First-principles data

r2SCAN meta-GGA run on In4PAs3 [Pm] finished: mean distance from the In site to its 4 nearest neighbours = 2.624 Å
DFT-LDA run on orthorhombic KRb3Br3ClF4 [No. 38] (remark: doubtful: it includes the strain energy of another functional's geometry) finished: energy of mixing from KRb3Cl4F4 and KRb3Br4F4 in the Amm2 structure = 3.541 meV/atom
DFT (PBEsol) run on rhombohedral La2PdZnO6 [No. 148] finished: elastic constant C13 = 118.0 GPa, elastic constant C33 = 236.3 GPa, elastic constant C44 = 45.39 GPa, Poisson's ratio (Hill average) = 0.362, longitudinal speed of sound in a polycrystal = 5.603 km/s, transverse speed of sound in a polycrystal = 2.607 km/s
HISS run on BaHfAs2O8 [C2/m] finished: computed smallest direct gap = 7.192 eV
DFT (PBEsol) run on orthorhombic Ti2Co2Ag [No. 71] finished: bulk modulus = 161 GPa
HSE06 hybrid DFT run on orthorhombic SnWO5 [No. 38] finished: lowest optical phonon at the zone centre (negative if imaginary) = -262.7 cm⁻¹
HISS run on tetragonal Hf3TiCN3 [No. 123] finished: volume = 11.2 Å³/atom
HSE06 hybrid DFT run on tetragonal MgCdZn2O4 [No. 111] finished: computed smallest direct gap = 2.417 eV
DFT (PBEsol) run on SiIn [Cm], on the lattice of SiSn (remark: doubtful) finished: density of states within about 0.2 eV of the Fermi level = 0.396 states/eV per atom
r2SCAN meta-GGA run on tetragonal Ti3MoGe2 [No. 123] finished: resistivity times mean free path, ρλ (along c) = 11.23 10⁻¹⁶ Ω m²
DFT (PBEsol) run on orthorhombic HfNi5 [No. 65] finished: volume = 11.8 Å³/atom
r2SCAN+SOC run on tetragonal MoCu2 [No. 123] finished: density of states within about 0.2 eV of the Fermi level = 0.782 states/eV per atom
r2SCAN meta-GGA run on hexagonal Ni6SnSb [No. 187] finished: density of states within about 0.4 eV of the Fermi level = 0.743 states/eV per atom, highest zone-centre vibration of the computed cell = 265.7 cm⁻¹, energy of mixing from Ni3Sn and Ni3Sb in the P63/mmc structure = -3.891 meV/atom
r2SCAN meta-GGA run on tetragonal Ti2InAlC [No. 123], on the lattice of Sc2InAlC finished: resistivity times mean free path, ρλ (along c) = 11.45 10⁻¹⁶ Ω m²
HISS run on rhombohedral MnHfBr6 [No. 148] finished: largest spin moment on one atom = 4.713 μB
r2SCAN meta-GGA run on Na6OSe2 [P-3m1], on the lattice of Na6OTe2 finished: mean distance to the nearest neighbour = 2.498 Å, mean distance from the Se site to its 12 nearest neighbours = 3.328 Å
mBEEF run on zincblende SnGe finished: volume = 28.8 Å³/atom
DFT (PBEsol) run on orthorhombic Na3Br2Cl [No. 63] finished: transverse speed of sound in a polycrystal = 2.031 km/s, elastic Debye temperature = 231.0 K
DFT (PBEsol) run on Ra4TeSeF4 [Cmmm] finished: bulk modulus = 41 GPa
DFT (PBEsol) run on Sc3GaAlN5 [R3m], -3% uniaxial strain along [0001] finished: lowest optical phonon at the zone centre (negative if imaginary) = 67.29 cm⁻¹, mean electronic relative permittivity = 6.445, long-wavelength refractive index (mean over directions) = 2.539, birefringence (extraordinary less ordinary index) = -0.047
DFT (PBEsol) run on orthorhombic CaIr2B2 [No. 70], on the lattice of SrIr2B2 finished: density of states within about 0.2 eV of the Fermi level = 0.170 states/eV per atom
r2SCAN meta-GGA run on calcite (CaCO3), +0.75% biaxial strain in the (10-10) plane finished: lowest optical phonon at the zone centre (negative if imaginary) = 98.16 cm⁻¹, mean lattice thermal conductivity at 300 K = 3.087 W/(m K), lattice thermal conductivity across the c axis at 300 K = 3.044 W/(m K), lattice thermal conductivity along the c axis at 300 K = 3.172 W/(m K), mean lattice thermal conductivity at 300 K with a single isotope of each element = 3.099 W/(m K) [measured: unstrained CaCO3 (R-3c): thermal conductivity 0.055 W/(cm K) (single crystal, along c, at 273 or 293 K); unstrained CaCO3 (calcite, R-3c): thermal conductivity 3.6 W/(m K) (average value), thermal conductivity 4.6 W/(m K) (single crystal, in the basal plane, 273 K)]
r2SCAN+SOC run on tetragonal SrCa2Cd [No. 99] finished: volume = 38.3 Å³/atom
r2SCAN meta-GGA run on rhombohedral In4AlPAs4 [No. 160], -2% uniaxial strain along [11-20] (remark: without LO-TO splitting) finished: highest zone-center phonon = 364 cm-1
DFT-LDA run on trigonal BaCaAu2Ag2 [No. 164], at 8 GPa finished: volume = 21.3 Å³/atom
MACE-MPA-0 (machine-learned potential) run on rhombohedral Ag3InSnBi [No. 146] (remark: doubtful) finished: formation energy = 0.04 eV/atom
RPA@r2SCAN run on BeSeO4 [I-4] finished: formation energy = -1.50 eV/atom [measured: BeSeO4 (phase not stated): formation enthalpy -890.36 kJ/mol, or -1.538 eV/atom (298.15 K)]
DFT (PBEsol) run on TaNbBi2 [Pmm2], +2% biaxial strain in the (010) plane (remark: doubtful: it relaxed to a cell whose proportions differ from the given one's by over 8%) finished: energy relative to the unstrained cell = 4.992 meV/atom, mean in-plane stress, positive in tension = 1.641 GPa
r2SCAN meta-GGA run on cubic MgPtIn [No. 216] finished: lowest optical phonon at the zone centre (negative if imaginary) = 140.4 cm⁻¹, electron-phonon coupling constant λ = 0.329, electrons' mean free path at 300 K = 16.83 nm
DFT (PBEsol) run on tetragonal Nb2PtAu [No. 139] finished: lowest optical phonon at the zone centre (negative if imaginary) = 73.63 cm⁻¹, resistivity from phonons at 300 K (in the basal plane) = 12.27 μΩ cm, resistivity from phonons at 300 K (along c) = 15.88 μΩ cm, electron-phonon coupling constant λ = 0.474, electrons' mean free path at 300 K = 7.206 nm
r2SCAN meta-GGA run on CuInAl4O8 [F-43m] (remark: doubtful: the gap is so narrow that the bands may be inverted) finished: hole mass (harmonic mean over directions) = 6.093 m_e
PET-MAD-S 1.6+D3(BJ) (machine-learned potential) run on rhombohedral NaLi2AlF6 [No. 148] finished: elastic constant C44 = 40.18 GPa, Poisson's ratio (Hill average) = 0.257, longitudinal speed of sound in a polycrystal = 6.481 km/s, transverse speed of sound in a polycrystal = 3.706 km/s, elastic Debye temperature = 565.2 K